Computed values

Task: estimate the r2SCAN result for Sc4AlInN6 (scandium aluminum indium nitride) (Cmmm) (remark: doubtful).
Answer: mean electron mass 0.31 electron masses

Q: What does r2SCAN give for TlGa3S4 (thallium gallium sulfide) (I422)?
A: The mean electron mass is 0.35 electron masses.